First-principles data

1. YFePdSi2 (I-4m2, tetragonal): r2SCAN meta-GGA g(EF) 0.63 per eV per atom
2. Y3Rh5Si2 (P4/mbm, tetragonal): r2SCAN meta-GGA g(EF) 0.27 per eV per atom
3. PdRh3Se8 (C2/m, monoclinic): r²SCAN+rVV10 g(EF) 0.48 per eV per atom
4. Mn2CuAl3 (Cmmm, orthorhombic): r2SCAN meta-GGA g(EF) 0.30 per eV per atom
5. AlHf4S8 (F-43m): r2SCAN meta-GGA g(EF) 0.32 per eV per atom
6. SrAu4Ga2Al (R-3m, rhombohedral): r2SCAN meta-GGA g(EF) 0.28 per eV per atom
7. Hf2Co12B7 (P-6, hexagonal): r2SCAN meta-GGA g(EF) 0.44 per eV per atom
8. Ca2YHfP4 (P2/m, monoclinic): r2SCAN meta-GGA g(EF) 0.33 per eV per atom